DFT results

1. monoclinic HfO2 in P2_1/c, No. 14, Ca-Ti pair (Ca_Hf–Ti_Hf), charge -1, spin 1/2, about C1 symmetry, nucleus: Hf with 7 O at 1.98 to 2.30 Å, 2.18 Å from the atom with the most spin: hybrid DFT (HSE06) (remark: this charge is never the stable one; the isotropic part lacks core polarization) isotropic hyperfine coupling constant of ¹⁷⁷Hf -20.7 MHz, ¹⁷⁷Hf dipolar HFC A_dip (A∥ = A_iso + 2A_dip) 0.71 MHz
2. HfZrO4 in Pc, No. 7, Al-Ta pair (Al_Zr–Ta_Hf), polar orthorhombic phase, Hf and Zr in alternate (001) planes, charge +1, spin 1/2, about C1 symmetry, nucleus: Hf with 7 O at 2.01 to 2.32 Å, 2.32 Å from the atom with the most spin: hybrid DFT (HSE06) (remark: hardly checked against measurements for such a metal; a lower, rearranged state exists; the isotropic part lacks core polarization) isotropic hyperfine coupling constant of ¹⁷⁷Hf -10.9 MHz, ¹⁷⁷Hf dipolar HFC A_dip (A∥ = A_iso + 2A_dip) -0.20 MHz